First-principles data

At the HSE03 level, ScPb2TaO6 (Amm2) ((001) plane strained biaxially by +1%) shows a theoretical bandgap of 3.70 eV.

According to AM05, Pb3Si3N8 (R3) (remark: doubtful: it includes the strain energy of another functional's geometry) has a ΔE_f of 0.15 eV per atom.